Simulation summary

amorphous InGaZnO4 (cooled at 3 K/ps), Zn atom (bonded to 4 O; 3.46 Å from the defect) at an O vacancy (charge 0; the missing O was bonded to 2 Ga and 1 Zn; nearest metals Zn at 1.4 Å, Ga at 1.6 Å, Ga at 2.6 Å, Ga at 3.2 Å and Zn at 3.5 Å) / LAK on r2SCAN geometries (remark: such values missed their lab check; a learned potential made the glass) / ⁶⁷Zn quadrupolar coupling constant C_Q: 13.1 MHz